Simulation summary

rhombohedral PbB₂ZrO₆ (R3̄) was studied in hybrid DFT (HSE06), where its theoretical widest band gap in the vicinity of the Fermi level equals 5.426 eV and its theoretical energy of the lowest unoccupied state relative to the highest occupied state equals 5.426 eV.
Within DFT (r2SCAN), neutral Cu in an interstitial position (Cuᵢ) in monoclinic Li₂ScMnS₄ (P2/m) (32 atoms/cell) is found to have a displacement d_max of the most displaced host atom of 0.463 Å.
Within DFT-LDA, trigonal CoPtCu₄ (P3̄m1) is found to have a theoretical energy band gap of 0.00 eV.
Within AM05, tetragonal CaAgCuSi₂ (I4̄m2) is found to have a near-Fermi-level density of states (DOS, window half-width ≈ 0.2 eV) of 0.284 states/eV per atom.
the tetragonal In₅PAs₂Sb₂(1 0 0) surface (I4̄m2) (6.6 Å thick film) was studied in HSE03, where its theoretical minimum vertical band gap equals 0.970 eV.
the monoclinic LaCoN₃(0 1 0) surface (C2/m) (8.0 Å thick film) was studied in DFT (r2SCAN), where its theoretical energy band gap equals 0.39 eV.
Within MACE-MPA-0 (machine-learned potential), Ge on the Se site (Ge_Se) (site 1 of 4) in 6R-tantalum(IV) selenide (sublattice concentration 1/16) (remark: doubtful: it includes the strain energy of another functional's geometry) is found to have an energy of substitution of 2.09 eV.
A neutral Li interstitial (Liᵢ) in trigonal LiSrZnF₆ (P312) (27-atom simulation cell, with respect to the elemental phases) was studied in rev-vdW-DF2 (remark: doubtful: it includes the strain energy of another functional's geometry), where its formation energy equals -5.99 eV.
the orthorhombic La₂InGe(0 1 0) surface (Amm2) (4.6 Å thick film) was studied in HSEsol, where its workfunction equals 3.02 eV.
Within hybrid DFT (HSE06), Cu on the Ta site (Cu_Ta) in cubic calcium pyrotantalate (Fd3̄m) (sublattice concentration 1/8) (remark: doubtful: the moment doesn't fit the electron count, so bands are partly filled on this k-mesh) is found to have a theoretical widest band gap in the vicinity of the Fermi level of 3.327 eV, a theoretical energy of the lowest unoccupied state relative to the highest occupied state of 0.000 eV, a total spin magnetic moment of the cell of 1 μB and a highest spin moment of any atom of 0.246 μB.
the orthorhombic ordered Ga₀.₆Al₀.₄P(0 1 0) surface (Imm2) (9.6 Å thick film) was studied in mBEEF, where its theoretical minimum vertical band gap equals 1.936 eV.
A (10-11) film of Ni₂AuIn₄ (~7 Å thick, indexed on the ordered crystal's axes) was studied in DFT (r2SCAN), where its workfunction equals 4.10 eV.